DFT results

PBEsol run on NbSnPtSe5S, sheet finished: energy of mixing from NbSnPtS6 and NbSnPtSe6 as such sheets = -1.112 meV/atom